DFT results

| Crystal | Space group | Method | Elastic shear modulus [GPa] | Modulus of elasticity [GPa] | Poisson coefficient | Calculated density [g/cc] | Modulus of hydrostatic compression [GPa] | Ranganathan–Ostoja-Starzewski anisotropy index |
|---|---|---|---|---|---|---|---|---|
| F1 N5 Y6 | C2/m | r2SCAN | 107 | 260 | 0.21 | 5.86 | 150 | 0.02 |